Computed values

DFT-PBEsol gives Fe₂Cd₂Ge₂N (space group C2/m, No. 12) an average Cd-site bond length (2 nearest neighbors) of 2.679 Å.
GFN1-xTB (tight binding) gives ordered Ga₀.₅Al₀.₅P₀.₂₅As₀.₇₅ (space group P3m1, No. 156) (uniaxial [0001] strain of +2%) a volume of 22.9 A^3/atom.
PET-OMat-S (machine-learned potential) predicts that Al₂Mn₇ (space group P-3m1, No. 164) has an elastic stiffness coefficient c44 of 76.37 GPa, a ν_VRH of 0.208, a polycrystalline longitudinal sound velocity of 5.907 km/s, a transverse elastic wave velocity in the polycrystal of 3.588 km/s and a Debye characteristic temperature from elastic data of 520.9 K.
DFT-PBEsol predicts that SnZnO₃ (space group R32, No. 155) has a bulk modulus K of 171 GPa.
SCAN0 predicts that hexagonal GeSb4Te7 (space group P-3m1) (+4.5% shear strain between [0001] and [1-100]) (remark: doubtful) has a calculated electronic band gap of 1.07 eV. In the lab, GeSb4Te7 (amorphous) shows an optical gap of 0.5 eV (film, optical transmission).
DFT-r2SCAN gives SnRhTa₄ (space group I422, No. 97) a formation energy per atom of -0.02 eV/atom.
DFT-PBEsol gives MnTl₂F₅ (space group P4/mmm, No. 123) a net spin moment of 0.50 μB per atom.
DFT-PBEsol predicts that AuPd₅ (space group C2/m, No. 12) (remark: without LO-TO splitting) has a highest optical phonon frequency at Γ of 223 cm^-1.
GW (G₀W₀@r2SCAN) predicts that Zn₅BeS₄Te₂ (space group R3, No. 146) has an onset energy of strong light absorption (abs. coeff. 10/μm) of 4.205 eV, a reflectivity at 589 nm of 18.94 %, an index of refraction n for 589 nm light of 2.541, an extinction coefficient k at 589 nm of 0.000, an index of refraction n for 193 nm light of 2.928 and an extinction coefficient k at 193 nm of 1.982.
DFT-PBEsol predicts that Sn₂Pd₃Ni₃ (space group P2₁/m, No. 11) (strained +4.5% in shear between [001] and [010]) has a density of states N(E) averaged over approximately EF ± 0.4 eV of 0.689 states/eV per atom, a ΔE vs. the undeformed cell of 5.674 meV atom⁻¹ and a σ_shear of 2.768 GPa.
DFT-HSE06 predicts that Sc₂GeO₄ (space group Fd-3m, No. 227) has a cell length a of 9.034 Å, a mass per unit volume of 4.082 g cm⁻³, a mean NN distance of 2.139 Å, a shortest Sc–X distance (X in the first shell) of 2.130 Å and a distance from Sc to its farthest first-shell neighbor of 2.130 Å.
BEEF-vdW predicts that Co₃Ta (space group R-3m, No. 166) has a density of states N(E) averaged over approximately EF ± 0.4 eV of 1.157 states/eV per atom.